DFT results

Compound; Case; Theory; Remark; Core-level C 1s binding-energy shift (relative to C bonded to 3 H and N in gaseous Ta(NMe2)5) [eV]; Initial-state part of the C 1s shift (relative to C bonded to 3 H and N in gaseous Ta(NMe2)5) [eV]; Final-state (screening) part of the C 1s shift (relative to C bonded to 3 H and N in gaseous Ta(NMe2)5) [eV]
amorphous SiO2 with 4.1 OH groups/nm²; "C atom (in a molecule with no bond to the surface; bonded to 3 H and N; one of 10 alike) of intact adsorbed Ta(NMe2)5, surface coverage 0.69 nm⁻²"; r2SCAN ΔSCF on r2SCAN+rVV10 geometries; "not checked against measurements; one small patch, and a learned potential made the glass; the surface is metastable, as it has a lower form; at best metastable, as a reacted form is lower"; -0.05; 0.54; -0.59